Ba2CN2I2 (space group C2/m) by PET-OMAD-S (machine-learned potential) => compression modulus 29 GPa